harmonic transition-state theory on r2SCAN+rVV10//rev-vdW-DF2 run on elementary step Al(C2H5)3(ads) + CuI(ads) → Al(C2H5)3I(ads) + Cu(ads) on η2-CuAl(001) (Al/Cu termination, axes b < c < a) (remark: the same calculation in rev-vdW-DF2 missed its lab check on barriers; only an estimate, as no saddle converged) finished: 200 °C forward rate constant per site at unit coverages, log10(k/s⁻¹) = 3.4, 300 °C forward rate constant per site at unit coverages, log10(k/s⁻¹) = 5.2, 400 °C forward rate constant per site at unit coverages, log10(k/s⁻¹) = 6.4, log10 kb (s⁻¹ per site, unit coverages) at 300 °C = 13.1
harmonic transition-state theory on rev-vdW-DF2 run on the reaction AlCl2* → AlCl* + Cl* on Al-terminated NiAl(100) (remark: this method missed its lab check on barriers) finished: log10(kf/s⁻¹) at 200 °C = 11.5, log10(kf/s⁻¹) at 300 °C = 11.7, log10(kf/s⁻¹) at 400 °C = 11.9, log10 kb (s⁻¹ per site, unit coverages) at 300 °C = 6.7
harmonic transition-state theory on rev-vdW-DF2 run on reaction Ru(EtCp)(dmpd)* → Ru(dmpd)* + (EtCp)* on Ru(10-15) precovered with 5.9 O per nm², 1.69 nm² cell, dmpd: 2,4-dimethylpentadienyl (remark: this method missed its lab check on clean surfaces' barriers; the layer rearranges into a higher form than its reference, and a lower one may exist; the barrier may be far too high, as the path may not begin at the reactant's lowest pose; the search may have missed a lower arrangement of the layer; may be too fast, as any rise to the separated fragments isn't counted) finished: log10(kf/s⁻¹) at 200 °C = -11.5, log10(kf/s⁻¹) at 300 °C = -7.1, log10(kf/s⁻¹) at 400 °C = -3.9
harmonic transition-state theory on rev-vdW-DF2 run on the reaction HCOOH* → CHOH* + O* on Ir(111) precovered with 3.1 acac per nm², 1.61 nm² cell, acac: acetylacetonate (remark: this method missed its lab check on clean surfaces' barriers; the layer rearranges into a lower form than its reference; the layer has a lower arrangement that the search missed; counts from the reactant's rearranged layer; the top may be too high, as its layer is in a higher form than the reactant's; the search may have missed a lower arrangement of the layer) finished: log10(kf/s⁻¹) at 200 °C = -7.8, log10(kf/s⁻¹) at 300 °C = -4.6, log10(kf/s⁻¹) at 400 °C = -2.4, log10 kb (s⁻¹ per site, unit coverages) at 300 °C = 7.7
harmonic transition-state theory on RPBE//rev-vdW-DF2 run on the reaction AlCl3* → AlCl2* + Cl* on Rh(100) (remark: it probably has a faster way to split) finished: log10(kf/s⁻¹) at 200 °C = 12.3, log10(kf/s⁻¹) at 300 °C = 12.4, log10(kf/s⁻¹) at 400 °C = 12.4, log10 kb (s⁻¹ per site, unit coverages) at 300 °C = 8.9, log10 of the reaction probability per gas-surface collision at 300 °C = 0.0
harmonic transition-state theory on RPBE//rev-vdW-DF2 run on the reaction HCHO* → HCO* + H* on Mo(110) precovered with 12.5 CO per nm², 1.12 nm² cell (remark: the barrier may be too high, as the path starts above the reactants' lowest state; the reactant is unbound in this method, so this means little) finished: log10(kf/s⁻¹) at 200 °C = 8.7, log10(kf/s⁻¹) at 300 °C = 9.6, log10(kf/s⁻¹) at 400 °C = 10.1
harmonic transition-state theory on RPBE//rev-vdW-DF2 run on the reaction SiF3N(CH3)2* → N(CH3)2* + SiF3* on Si-terminated Mo5Si3(110) (remark: DFT didn't follow the whole path; the reactant is unbound in this method, so this means little) finished: log10(kf/s⁻¹) at 200 °C = 4.3, log10(kf/s⁻¹) at 300 °C = 5.4, log10(kf/s⁻¹) at 400 °C = 6.2
harmonic transition-state theory on optB88-vdW//rev-vdW-DF2 run on reaction Si2H6* → 2 SiH3* on Si-terminated CoSi2(111) precovered with 3.4 acac per nm², 1.49 nm² cell, acac: acetylacetonate (remark: the same calculation in rev-vdW-DF2 missed its lab check on clean surfaces' barriers; the layer has a lower arrangement that the search missed; the barrier may be too high, as the path starts above the reactants' lowest state; the surface itself rearranges; the layer rearranges into a higher form than its reference, and a lower one may exist; the barrier may be too low, as DFT didn't follow the whole path) finished: log10(kf/s⁻¹) at 200 °C = -5.7, log10(kf/s⁻¹) at 300 °C = -2.7, log10(kf/s⁻¹) at 400 °C = -0.5, log10(sr) at 300 °C, with sr the reactive sticking coefficient without blocking by the layer = -14.4
harmonic transition-state theory on optB88-vdW//rev-vdW-DF2 run on the reaction Si3H8* → SiH3SiH2* + SiH3* on Si-terminated Mo3Si(110) precovered with 8.9 Si per nm², 1.35 nm² cell (remark: the same calculation in rev-vdW-DF2 missed its lab check on clean surfaces' barriers) finished: log10(kf/s⁻¹) at 200 °C = 2.3, log10(kf/s⁻¹) at 300 °C = 3.9, log10(kf/s⁻¹) at 400 °C = 5.0, log10 kb (s⁻¹ per site, unit coverages) at 300 °C = -5.1, log10 of the reaction probability per gas-surface collision at 300 °C = -6.4
harmonic transition-state theory on optB88-vdW//rev-vdW-DF2 run on reaction NiCp(NO)* → Ni(cyclo[CCHCHCHCH])(NO)* + H* on Ni-terminated δ-Ni2Si(100) (axes b < a < c) precovered with 7.6 H per nm², A = 1.05 nm² (remark: the same calculation in rev-vdW-DF2 missed its lab check on clean surfaces' barriers; the layer rearranges into a higher form than its reference, and a lower one may exist; the barrier may be too high, as the path starts above the reactants' lowest state; may be too fast, as any rise to the separated fragments isn't counted) finished: log10(kf/s⁻¹) at 200 °C = -3.7, log10(kf/s⁻¹) at 300 °C = -0.6, log10(kf/s⁻¹) at 400 °C = 1.5
harmonic transition-state theory on rev-vdW-DF2 run on MoF6* + H* -> MoF5* + HF* on Mo/Si-terminated tetragonal MoSi2 (110) (remark: this method missed its lab check on barriers; the saddle is only one stage's, and another may be higher; a lower path, on which other bonds change too, may exist; DFT didn't follow the whole path; the saddle is mainly another motion than the bond's breaking) finished: 200 °C forward rate constant per site at unit coverages, log10(k/s⁻¹) = -1.5, 300 °C forward rate constant per site at unit coverages, log10(k/s⁻¹) = 1.3, 400 °C forward rate constant per site at unit coverages, log10(k/s⁻¹) = 3.2, log10 kb (s⁻¹ per site, unit coverages) at 300 °C = -5.2
harmonic transition-state theory on r2SCAN+rVV10//rev-vdW-DF2 run on reaction Si3H8* → SiH3SiHSiH3* + H* on Si-terminated tetragonal WSi2(112) precovered with 4.0 N(CH3)2 per nm², A = 1.24 nm² (remark: the same calculation in rev-vdW-DF2 missed its lab check on clean surfaces' barriers) finished: log10(kf/s⁻¹) at 200 °C = -0.4, log10(kf/s⁻¹) at 300 °C = 1.6, log10(kf/s⁻¹) at 400 °C = 2.9, log10 kb (s⁻¹ per site, unit coverages) at 300 °C = 0.1, log10(sr) at 300 °C, with sr the reactive sticking coefficient without blocking by the layer = -11.5